Calculated properties

formula, space group, case, theory, remark, magnetic moment per atom [Bohr magnetons per atom]
Au1 Co2 Fe1 Ni4, Pmm2, "+2% biaxial strain parallel to (100), zero out-of-plane strain", GGA-PBE, -, 1.08
Co4 Ta1 V1, F-43m, uniaxial strain ∥ [001]: -1.2%, GGA-PBEsol, doubtful, 0.09
NaVSe2, R-3m, -, RPBE, -, 0.50
Ta2NbCo2, P4/mbm, -, GGA-PBE, -, 0.00